First-principles data

Pd2SeTe, nanosheet, in the unit cell of Mn2SeTe; DFT (PBE); calculated band gap: 0.00 eV
rhombohedral GaAl4PAs4 (R3m), +2% biaxial strain parallel to (0001); DFT (PBE) (remark: doubtful); static dielectric constant: 12.6
monoclinic SnGeTi4O12 (C2); vdW-DF-cx; calculated smallest direct gap: 3.366 eV
tetragonal Dy2CrC2 (P42/mnm); DFT (PBE); lattice constant a: 5.543 Å; lattice constant c: 9.801 Å
monoclinic Ir2Cl3Br3 (Pm); PBE+D3(BJ); mean distance from the Ir site to its 6 nearest neighbours: 2.435 Å
tetragonal CdMnS2 (I-42d); DFT (r2SCAN); net magnetic moment: 0.00 μB per atom
anatase TiO2 (I41/amd), +0.5% uniaxial strain along [110]; GW (G₀W₀@PBEsol); calculated smallest direct gap: 3.937 eV [experiment: unstrained TiO2 (anatase, I41/amd): smallest direct gap 3.5 eV]
orthorhombic vanadium(IV) sulfide (VS2) (Pbcn); DFT (PBEsol); volume: 15.7 Å³ per atom
cubic lead(II) titanate (Pm-3m), starting from the Pm-3m structure; DFT (PBEsol); energy relative to the P4mm structure: 15.96 meV/atom
tetragonal NaMnBi (P4/nmm), +1.5% biaxial strain parallel to (110); DFT (r2SCAN); net magnetic moment: 0.00 μB per atom
Si7C6Ge (Imm2); PET-OMat-S (machine-learned potential); formation energy: -0.07 eV per atom
trigonal Sn2GeSeTe2 (P-3m1); DFT (PBE); bulk modulus: 45 GPa
Ba2TiRuO6 (P4/mmm), -1% biaxial strain in the (001) plane; DFT (PBEsol) (remark: doubtful); net magnetic moment: 0.04 μB per atom
CuZnO2 (P3m1); DFT (PBEsol); elastic Debye temperature: 342.9 K
tetragonal BaSnO2S (P4/mmm); DFT (PBE); density of states at the Fermi level: 0.146 states/eV per atom
orthorhombic In3GaTe2Se2 (F222); DFT (r2SCAN); longest distance from In to its first shell of neighbours: 3.541 Å